DFT results

r2SCAN predicts that a Se-for-O substitution in sapphire (aluminum(III) oxide) (charge 0, atom: Al with 5 O at 1.77 to 2.12 Å and 1 Se at 2.15 Å, 2.2 Å from the defect) has a QTAIM atomic charge of Al in the ground state of 2.46 e and a change in Al Bader charge relative to the perfect crystal of -0.05 e.